First-principles data

| formula | symmetry | functional | remark | result | observed |
|---|---|---|---|---|---|
| K3Ra2UO6 | C2/m | r²SCAN+U | - | E_f -2.63 eV atom⁻¹ | - |
| RaCa2(CO3)2F2 | Cmcm | r2SCAN | - | electron effective mass along [010] 1.2 m_0; electron effective mass m_e* along the c direction 1.3 m_0; effective electron mass in the a direction 9.8 m_0 | - |
| Ba2SrGa2 | Immm | r2SCAN | elastically unstable | C11 49.5 GPa; C12 4.0 GPa; C13 22.8 GPa; C22 68.0 GPa; C23 9.4 GPa; C33 27.3 GPa | - |
| V2Rh3 | Immm | r2SCAN | metallic, and in good metals electrons carry most of the heat | ratio of bulk to shear moduli (K/G) 2.64; P-wave velocity V_P 6.15 km s⁻¹; shear sound velocity 3.08 km s⁻¹; average acoustic velocity 3.46 km s⁻¹; Θ_D 432 K; minimum lattice thermal conductivity κ_min 1.2 W/mK | - |
| Ti3Ni12Ga | P-6m2 | r2SCAN | - | gallium electric field gradient (V_zz) 0.28 ×10²¹ V/m²; quadrupole asymmetry parameter for gallium 0.00; unsigned quadrupole coupling constant (QCC) of Ga 1.17 MHz; highest Ga NQR frequency 0.585 MHz | - |
| Ag2RhIn | P4/mmm | r2SCAN | - | occupation n_4d per Ag atom 9.8; occupied Ag 4d band center relative to the Fermi level -5.04 eV; occupation n_4d per Rh atom 8.6; occupied Rh 4d band center relative to the Fermi level -1.84 eV; occupation n_5s per In atom 1.3; occupied In 5s band center relative to the Fermi level -6.22 eV | - |
| Ni4PdPt3 | P4/mmm | HSE06 | - | theoretical electronic band gap 0.00 eV | - |
| La3WO6(BO3) | P63 | r2SCAN | - | volumetric mass density 6.60 g/cm³ | - |
| Sc3RuPt2Ge3 | Amm2 | r2SCAN | - | Sc 3d projected DOS at the Fermi level (states/eV per Sc atom) 0.56; Ru 4d projected DOS at the Fermi level (states/eV per Ru atom) 0.78; Pt 5d projected DOS at the Fermi level (states/eV per Pt atom) 0.41; Ge 4s projected DOS at the Fermi level (states/eV per Ge atom) 0.038; Ge 4p projected DOS at the Fermi level (states/eV per Ge atom) 0.25 | - |
| La2Ir2Cu | Immm | r2SCAN | - | position of the reflectivity dip 530 nm; reflectance at the local minimum of the reflection spectrum 47 % | - |
| La3GaN | Cmcm | r²SCAN+rVV10 | - | average Bader charge of La 1.15 e; average Bader charge of Ga -1.64 e; average Bader charge of N -1.82 e | - |
| Ho5Ni2Bi | I4/mcm | r2SCAN | - | resistivity–mean free path product along the worst axis 30.0 ×10⁻¹⁶ Ω m² | - |
| Ti2V3Si4 | P21/c | r2SCAN | - | imaginary part of the interband dielectric function at 0.5 eV 65; imaginary part of the interband dielectric function at 0.75 eV 53; imaginary part of the interband dielectric function at 1 eV 38; imaginary part of the interband dielectric function at 1.25 eV 28; imaginary part of the interband dielectric function at 1.5 eV 23; imaginary part of the interband dielectric function at 2 eV 18 | - |
| AgMnSe2 | P3m1 | r2SCAN | - | Ag–Se nearest-neighbor distance 2.53 angstrom; Mn–Se nearest-neighbor distance 2.56 angstrom | - |
| TaPtAl | F-43m | r²SCAN + spin-orbit coupling | - | magnitude of the valence-band spin splitting 370 meV; conduction-electron spin splitting 7 meV; spin-splitting strength α in the conduction band 0.37 eV Å | - |
| demicheleite-(Cl) (BiSCl) | - | r²SCAN shifted to the HSE06 gap + spin-orbit coupling | - | long-wavelength index of refraction 2.77; high-frequency dielectric constant 7.65; real refractive index (589 nm) 3.12; optical anisotropy Δn in the long-wavelength limit 0.272; Δn(589 nm) 0.414; photon energy at which the direct absorption coefficient reaches 1 μm⁻¹ 2.29 eV | - |
| BaPt2Si2 | Fddd | r2SCAN | - | imaginary part of the interband dielectric function at 0.5 eV 73; imaginary part of the interband dielectric function at 0.75 eV 44; imaginary part of the interband dielectric function at 1 eV 32; imaginary part of the interband dielectric function at 1.25 eV 22; imaginary part of the interband dielectric function at 1.5 eV 16; imaginary part of the interband dielectric function at 2 eV 12 | - |
| ZrCo5B2 | Immm | r2SCAN | - | R at λ = 450 nm 58 %; R at λ = 550 nm 58 %; R at λ = 633 nm 58 %; R at λ = 650 nm 58 % | - |
| La5Rh3In2 | I213 | r2SCAN | - | imaginary part of the interband dielectric function at 0.5 eV 85; imaginary part of the interband dielectric function at 0.75 eV 42; imaginary part of the interband dielectric function at 1 eV 26; imaginary part of the interband dielectric function at 1.25 eV 22; imaginary part of the interband dielectric function at 1.5 eV 18; imaginary part of the interband dielectric function at 2 eV 16 | - |
| AgCu2SiS4 | I-42m | r2SCAN | - | occupation n_4d per Ag atom 9.8; occupied Ag 4d band center relative to the Fermi level -3.56 eV; occupation n_3d per Cu atom 9.7; occupied Cu 3d band center relative to the Fermi level -1.99 eV; occupation n_3p per Si atom 2.2; occupation n_3p per S atom 4.8 | - |
| Ru3AlGe2 | P4/mmm | r2SCAN | - | mean atomic volume 13.4 Å^3/atom | - |
| K2CaCdP2 | Ibam | r²SCAN+rVV10 | - | modulus of elasticity in shear 16.4 GPa; Young modulus 41.6 GPa; Poisson ratio 0.27; volumetric mass density 2.91 g/cm³; incompressibility K 30.3 GPa; universal elastic anisotropy index 0.56 | - |
| U2Co3Si5 | Ibam | r2SCAN | - | volumetric mass density 8.91 g/cm³ | density = 8.79 g/cm³ (X-ray density, X-ray diffraction) |
| Pd9AlSn2 | P4/mmm | r2SCAN | - | average Bader charge of Pd -0.39 e; average Bader charge of Al 1.72 e; average Bader charge of Sn 0.88 e | - |